DFT results

[r²SCAN] Zr6CoS2 (Pnnm): electric field gradient V_zz at Co = 7.98 ×10²¹ V/m², EFG asymmetry parameter η at the Co site = 0.42, magnitude of the Co quadrupole coupling constant = 81.0 MHz, highest zero-field quadrupole resonance frequency of the Co nuclei = 17.0 MHz
[r²SCAN] ZrNbAs (I4/mmm, tetragonal): electric field gradient V_zz at Zr = -8.28 ×10²¹ V/m², EFG asymmetry parameter η at the Zr site = 0.00, magnitude of the Zr quadrupole coupling constant = 35.2 MHz, highest zero-field quadrupole resonance frequency of the Zr nuclei = 10.6 MHz, electric field gradient V_zz at Nb = -8.41 ×10²¹ V/m², EFG asymmetry parameter η at the Nb site = 0.01